Fe2CoZn (P4/mmm) | PBEsol | density of states within about 0.4 eV of the Fermi level 0.739 states/eV per atom | spin polarisation near the Fermi level -41.21 % | largest spin moment on one atom 2.509 μB
Al₈Co₃ (C2/m, monoclinic) | PBE | density of states within about 0.4 eV of the Fermi level 0.416 states/eV per atom
AlMoNbC (P6̄m2, hexagonal) | PBE | density of states within about 0.4 eV of the Fermi level 0.488 states/eV per atom
Ge₃Si₂C (Cm, monoclinic), v_Si[0] (next to 1 C), 36-atom cell | PBEsol | density of states within about 0.4 eV of the Fermi level 0.199 states/eV per atom